ordered In0.5Ga0.125Al0.375N (space group P3m1, No. 156) by PET-OMAD-S (machine-learned potential) => bulk elastic modulus 157 GPa
PdFeMn2 (space group P4/mmm, No. 123) by SevenNet-l3i5 (machine-learned potential) => elastic constant C44 50.86 GPa, polycrystalline Poisson's ratio ν (Hill average) 0.378, longitudinal acoustic velocity (polycrystalline average) 5.446 km/s, polycrystalline shear wave velocity 2.411 km/s, ΘD (elastic) 337.9 K
LaLuAl2O6 (space group I-42m), -1.5% biaxial strain in the (001) plane by PET-OMat-S (machine-learned potential) => E_strain 4.780 meV/atom, mean in-plane stress σ∥ (positive = tensile) -4.967 GPa
InScO3 (space group R3c, No. 161) by DFT-PBEsol => calculated minimum direct energy gap 2.818 eV
IrRuSi4 (space group R-3m, No. 166) by PET-OMat-S (machine-learned potential) (remark: doubtful: it relaxed to a cell whose proportions differ from the given one's by over 8%) => volume per atom 16 Å^3/atom
33R-SiC, -1% uniaxial strain along [1-100] by GFN1-xTB (tight binding) => conduction-band effective mass 0.58 m_0; vs experiment: unstrained SiC (α, wurtzite, P63mc): electron mass 0.6 m_e
MoVS4 (space group P-6m2) by HSEsol => magnetic moment per atom 0.2 μB/atom
LiIO3 (space group P6_3, No. 173), +2% biaxial strain in the (0001) plane by DFT-PBE => lattice parameter a 5.633 Å, c 5.278 Å, theoretical density 4.163 g/cc, average nearest-neighbor distance 1.888 Å, minimum first-shell distance around I 1.835 Å, longest I bond length in the first coordination shell 1.835 Å; vs experiment: unstrained LiIO3 (E2_3, P63): a = 5.48, c = 5.17 Å; unstrained LiIO3 (P63): density 4.502 g/cm³ (305 K)
ZrRu2N3 (space group I4/mmm), on the lattice of ZrNb2N3 by optB88-vdW => average DOS within approximately ±0.2 eV of the Fermi level 0.632 states/eV per atom, spin polarisation in the vicinity of the Fermi level -25.39 %, maximum site-projected spin moment 0.569 μB
LiAgIn2Te4 (space group I-4) by DFT-PBEsol (remark: without LO-TO splitting) => ω_max(Γ) 325 cm-1
NbZrHf2O8 (space group Amm2, No. 38) by LAK (remark: doubtful: the average over energy may be far from the value at the Fermi level itself, and can even change the other way) => average DOS within approximately ±0.4 eV of the Fermi level 0.305 states/eV per atom
ordered NiSi0.125Ge0.875 (space group Pm, No. 6), +0.8% biaxial strain in the (001) plane by DFT-PBEsol (remark: doubtful: the average over energy may be far from the value at the Fermi level itself, and can even change the other way) => average DOS within approximately ±0.4 eV of the Fermi level 0.295 states/eV per atom